Within PBEsol, Reuss's bound at 300 K, Co$_{3}$GdB$_{2}$ (No. 191) is found to have a Reuss lower bound on the bulk modulus at T = 300 K from GGA-PBEsol of 213.8 GPa.